DFT results

formula & symmetry & theory & result \\
\hline
Pd₅Te₈Se₂ & Cm, No. 8 & r2SCAN+rVV10 & resistivity times mean free path along worst axis 19.8 ×10⁻¹⁶ Ω m² \\
K₄InBr₄Cl & I4/m, No. 87 & r2SCAN+rVV10 shifted to the HSE06 gap & onset of direct absorption at 1 per μm 3.88 eV; calculated onset above band gap 0.02 eV; onset of direct absorption at 10 per μm 3.88 eV; direct absorption at 589 nm 0.00 per μm; efficiency of an ideal solar cell 0.5 μm thick by direct absorption 0.1 % \\
Y₄Ni₂AlGe₄ & C2/m, No. 12 & DFT-r2SCAN & quadrupole coupling size (Al) 5.58 MHz; highest NQR line (Al) 1.57 MHz \\
Ca2Pd4ZnSb3 & P-4m2 & DFT-r2SCAN & unscreened plasma energy of free electrons 4.31 eV; least unscreened plasma energy over polarisations 3.67 eV; lowest plasmon 13.35 eV; plasmonic quality −ε1/ε2 at 633 nm 0.67; sunlight absorbed by an opaque piece 40 %; daylight through a 10 nm film 45 % \\